Computed values

We ran r2SCAN+rVV10 on MnNbSe₄ (space group P2/m) and found that its layer net moment is 3.88 μB per formula unit, its layer thickness between outermost nuclei is 3.10 Å, its layer strain when freed is -0.4 %, its layer spacing in the crystal is 6.02 Å and its shortest contact between layers is 3.63 Å.
When MnGeSe4 (space group P2/m) is calculated with r2SCAN+rVV10, the layer net moment is 2.87 μB per formula unit, the layer thickness between outermost nuclei is 2.92 Å, the layer spacing in the crystal is 5.98 Å and the shortest contact between layers is 3.63 Å.
When MgRhF₆ (space group C2/m) is calculated with r2SCAN+rVV10, the layer net moment is 1 μB per formula unit, the layer thickness between outermost nuclei is 2.51 Å, the layer spacing in the crystal is 4.09 Å and the shortest contact between layers is 2.83 Å.
When NaReBr₆ (space group C2/m) is calculated with r2SCAN+rVV10, the layer net moment is 2 μB per formula unit, the layer thickness between outermost nuclei is 3.58 Å, the layer spacing in the crystal is 5.45 Å and the shortest contact between layers is 3.69 Å.
When Y₈C₃S (space group R3̄m) is calculated with r2SCAN+rVV10, the layer net moment is 3.94 μB per formula unit, the layer thickness between outermost nuclei is 2.80 Å, the layer strain when freed is -0.9 %, the layer spacing in the crystal is 6.11 Å and the shortest contact between layers is 3.86 Å.
We ran r2SCAN+rVV10 on AgCuF₅ (space group Cmcm) and found that its layer net moment is 1 μB per formula unit, its layer thickness between outermost nuclei is 2.53 Å, its layer spacing in the crystal is 5.07 Å and its shortest contact between layers is 2.66 Å.
When CuCrP2Se6 (space group C2) is calculated with r2SCAN+rVV10, the layer net moment is 3 μB per formula unit, the layer thickness between outermost nuclei is 3.26 Å, the layer strain when freed is 0.0 %, the layer spacing in the crystal is 6.65 Å and the shortest contact between layers is 3.90 Å.
We ran r2SCAN+U+rVV10 on AgMnBr₄ (space group C2/m) and found that its layer net moment is 4 μB per formula unit, its layer thickness between outermost nuclei is 3.19 Å, its layer spacing in the crystal is 6.07 Å and its shortest contact between layers is 3.71 Å.
We ran r2SCAN+rVV10 on MnTaS₄ (space group P2/m) and found that its layer net moment is 3.87 μB per formula unit, its layer thickness between outermost nuclei is 2.85 Å, its layer strain when freed is 0.0 %, its layer spacing in the crystal is 5.76 Å and its shortest contact between layers is 3.54 Å.
When U(BH₄)₄ (space group Cmcm) is calculated with r2SCAN+rVV10, the layer net moment is 2 μB per formula unit, the layer thickness between outermost nuclei is 7.18 Å, the layer spacing in the crystal is 5.80 Å and the shortest contact between layers is 2.45 Å.
We ran r2SCAN+rVV10 on Ti₃VTe₈ (space group R3̄m) and found that its layer net moment is 1.81 μB per formula unit, its layer thickness between outermost nuclei is 3.46 Å, its layer spacing in the crystal is 6.93 Å and its shortest contact between layers is 4.09 Å.
When Ti₃SIBr₆ (space group P3m1) is calculated with r2SCAN+U+rVV10, the layer net moment is 3 μB per formula unit, the layer thickness between outermost nuclei is 3.24 Å, the layer spacing in the crystal is 6.30 Å and the shortest contact between layers is 3.79 Å.
When Li₂PaBr₆ (space group P3̄1m) is calculated with r2SCAN+rVV10, the layer net moment is 1 μB per formula unit, the layer thickness between outermost nuclei is 3.11 Å, the layer strain when freed is 0.2 %, the layer spacing in the crystal is 6.32 Å and the shortest contact between layers is 3.89 Å.
When Cr₂Te₂IBr (space group Pmm2) is calculated with r2SCAN+rVV10, the layer net moment is 6.09 μB per formula unit, the layer thickness between outermost nuclei is 6.02 Å, the layer spacing in the crystal is 8.09 Å and the shortest contact between layers is 3.96 Å.
When MnIrCl₆ (space group C2) is calculated with r2SCAN+U+rVV10, the layer net moment is 4 μB per formula unit, the layer thickness between outermost nuclei is 2.71 Å, the layer spacing in the crystal is 5.63 Å and the shortest contact between layers is 3.48 Å.
When MnBr₂ (space group P3̄m1) is calculated with r2SCAN+U+rVV10, the layer net moment is 5 μB per formula unit, the layer thickness between outermost nuclei is 3.04 Å, the layer strain when freed is 0.0 %, the layer spacing in the crystal is 6.24 Å and the shortest contact between layers is 3.91 Å.
When SnIrS4 (space group P2/m) is calculated with r2SCAN+rVV10, the layer net moment is 0.79 μB per formula unit, the layer thickness between outermost nuclei is 2.77 Å, the layer spacing in the crystal is 5.35 Å and the shortest contact between layers is 2.98 Å.
When Cr₂TaSe₆ (space group C2/m) is calculated with r2SCAN+rVV10, the layer net moment is 5.43 μB per formula unit, the layer thickness between outermost nuclei is 3.18 Å, the layer spacing in the crystal is 6.18 Å and the shortest contact between layers is 3.64 Å.
We ran r2SCAN+rVV10 on VS₂ (space group R3m) and found that its layer net moment is 1 μB per formula unit, its layer thickness between outermost nuclei is 2.96 Å, its layer strain when freed is 0.0 %, its layer spacing in the crystal is 6.06 Å and its shortest contact between layers is 3.60 Å.
When CuNiS4 (space group C2/c) is calculated with r2SCAN+rVV10, the layer net moment is 0.34 μB per formula unit, the layer thickness between outermost nuclei is 2.27 Å, the layer spacing in the crystal is 3.61 Å and the shortest contact between layers is 3.17 Å.